Simulation summary

At the DFT (r2SCAN) level, an O atom (bonded to 2 In and 2 Zn; 3.57 Å from the defect) at interstitial H (charge -1; as H on metal; nearest metals Zn at 1.6 Å, Zn at 2.4 Å, In at 2.7 Å, In at 3.3 Å and In at 3.4 Å) in In-Zn-O in the amorphous phase (In:Zn at. ratio 2:1) (remark: not checked against measurements; a learned potential made the glass; usually not the lowest form at this charge; without the cell's charged background, about 0.2 eV higher per unit of positive charge; with the core hole its sign may differ) shows an initial-state O 1s binding-energy shift (relative to its element's mean in the defect-free film) of -0.23 eV and an initial-state O 1s binding-energy shift (relative to the same atom without the defect) of -0.12 eV.